Calculated properties

Calculations on one impact of a neutral 50 eV Ar atom on clean TiN(100) surface (incident at 75° from the normal, on a line that passes 1.24 Å from N at the top and 1.97 Å from Ti 0.2 Å below the top, slab at 0 K, depths below the host's highest atom, negative above it) with r2SCAN molecular dynamics (remark: one trajectory, not a mean) yield a distance from the impinging particle to its closest neighbor after 25.9 fs of simulation time of 3.38 Å, a distance from the impinging particle to its closest neighbor after 30.1 fs of simulation time of 3.14 Å, a distance from the impinging particle to its closest neighbor after 59.6 fs of simulation time of 2.39 Å, a distance from the impinging particle to its closest neighbor after 70 fs of simulation time of 1.91 Å, a distance from the impinging particle to its closest neighbor after 86 fs of simulation time of 2.19 Å and a distance from the impinging particle to its closest neighbor after 121.9 fs of simulation time of 3.41 Å.
Calculations on one impact of a neutral 50 eV Ar atom on OCH3-bearing α-cristobalite SiO2(101), 4.9 per nm² (incident along the normal, on a line that passes 2.00 Å from H 1.9 Å above the top and 1.51 Å from H 0.6 Å above the top, slab at 0 K, depths below the host's highest atom, negative above it) with r2SCAN molecular dynamics (remark: one trajectory, not a mean) yield a distance from the impinging particle to its closest neighbor after 0.8 fs of simulation time of 2.99 Å, a distance from the impinging particle to its closest neighbor after 5 fs of simulation time of 2.54 Å, a distance from the impinging particle to its closest neighbor after 9.2 fs of simulation time of 2.22 Å, a distance from the impinging particle to its closest neighbor after 13.4 fs of simulation time of 2.10 Å, a distance from the impinging particle to its closest neighbor after 17.6 fs of simulation time of 1.83 Å and a distance from the impinging particle to its closest neighbor after 21.9 fs of simulation time of 1.72 Å.
With r2SCAN molecular dynamics, we obtain for one impact of a neutral 50 eV Kr atom on Si(100)-(2×1) with Cl-saturated dimers (1 Cl on each dimer Si) (incident along the normal, on a line that passes 1.91 Å from Si 1.2 Å below the top and 0.14 Å from Si 2.5 Å below the top, slab at 0 K, depths below the host's highest atom, negative above it) (remark: one trajectory, not a mean) a distance from the impinging particle to its closest neighbor after 1.2 fs of simulation time of 3.80 Å, a distance from the impinging particle to its closest neighbor after 7.3 fs of simulation time of 3.35 Å, a distance from the impinging particle to its closest neighbor after 13.3 fs of simulation time of 2.98 Å, a distance from the impinging particle to its closest neighbor after 19.4 fs of simulation time of 2.73 Å, a distance from the impinging particle to its closest neighbor after 25.6 fs of simulation time of 2.64 Å and a distance from the impinging particle to its closest neighbor after 31.8 fs of simulation time of 2.74 Å.
Calculations on one impact of a neutral 25 eV He atom on pristine W(100) (incident along the normal, on a line that passes 1.81 Å from W at the top and 1.89 Å from W at the top, slab at 0 K, depths below the host's highest atom, negative above it) with r2SCAN molecular dynamics (remark: one trajectory, not a mean) yield a distance from the impinging particle to its closest neighbor after 0.4 fs of simulation time of 3.52 Å, a distance from the impinging particle to its closest neighbor after 2.3 fs of simulation time of 2.98 Å, a distance from the impinging particle to its closest neighbor after 4.1 fs of simulation time of 2.50 Å, a distance from the impinging particle to its closest neighbor after 6 fs of simulation time of 2.10 Å, a distance from the impinging particle to its closest neighbor after 8 fs of simulation time of 1.86 Å and a distance from the impinging particle to its closest neighbor after 10 fs of simulation time of 1.71 Å.
With r2SCAN molecular dynamics, we obtain for one impact of a neutral 5 eV O atom on restructured bare β-Si3N4(0001) surface (incident along the normal, aimed at a point 0.1 Å from the highest Si atom, on a line that passes 0.10 Å from Si 0.6 Å below the top and 1.66 Å from N at the top, slab at 0 K, depths below the host's highest atom, negative above it) (remark: one trajectory, not a mean) a distance from the impinging particle to its closest neighbor after 54.3 fs of simulation time of 1.65 Å, a distance from the impinging particle to its closest neighbor after 71.3 fs of simulation time of 1.49 Å, a distance from the impinging particle to its closest neighbor after 102.8 fs of simulation time of 1.54 Å, a distance from the impinging particle to its closest neighbor after 124.3 fs of simulation time of 1.63 Å, a distance from the impinging particle to its closest neighbor after 186.3 fs of simulation time of 1.54 Å and a distance from the impinging particle to its closest neighbor after 228.4 fs of simulation time of 1.38 Å.